[optB88-vdW//rev-vdW-DF2] reaction Ni(tmeda)(CH3)Cl* + H* → Ni(tmeda)Cl* + CH4* on Al-terminated NiAl(100), tmeda: tetramethylethylenediamine (remark: this method puts whole depositions too far uphill; a bond is so stretched that an adsorbate may be little more than its pieces): reaction energy at infinite separation of the adsorbed species = -0.61 eV
[r²SCAN on r²SCAN+rVV10 geometries] WO₃ in the amorphous state, reaction W-O + H2S → W-SH + H-O of one molecule with one W-O bond, one bond chosen as representative, 1.93 Å long, coordination 6 O at the attacked W and 2 W at the leaving O, angle at that O 109° (remark: the same calculation in r2SCAN+rVV10 missed its lab check on reaction energies; a learned potential made the glass; its cells are open ones, with large voids; the search is unsure in glasses with a metal; the attacked bond doesn't fully break): ΔE_rxn (vs. free molecule + empty glass, negative = favourable) = 0.39 eV
[rev-vdW-DF2] RhCl(PF₃)₂* → Rh(PF₃)₂* + Cl* on Rh(100) (remark: this method puts whole depositions too far uphill; a bond is so stretched that an adsorbate may be little more than its pieces; a ligand is bound by another atom than usual): reaction energy at infinite separation of the adsorbed species = -0.36 eV
[RPBE//r²SCAN+rVV10] Si(111) with a monolayer of F (one on each outermost Si atom), etch step Cl2(g) → Cl (on a further Si) + Cl (on a further Si), with the surface's Si-Si and Si-Si parted, and Si-F formed (the first reaction of Cl2 near the Si-Si back bond of (*Si)SiF3; once the site has reacted with 2 F2), lateral cell size: 1.15 nm² (remark: not checked against measurements; a ligand bridges two atoms, which the equation doesn't show; an adsorbed atom starts beneath the surface): product energy minus the sum of the isolated reactant energies = 0.61 eV